Q: What does HSE06 give for Re on the Si site in β-trisilicon tetranitride (charge state +1, S = 1, approximately Cs symmetry)?
A: The net spin on all the N atoms is 0.54 electrons, the net spin on all the Re atoms is 1.34 electrons and the net spin on all the Si atoms is 0.11 electrons.